First-principles data

Compound  Space group  Method  Result
RuAl5  P4/mmm, tetragonal  MACE-MPA-0 (machine-learned potential)  heat of formation -0.22 eV per atom
ordered GaP0.2As0.6Sb0.2  Imm2, orthorhombic  PBEsol  lowest zone-center optical phonon frequency (negative if imaginary) 49.27 cm^-1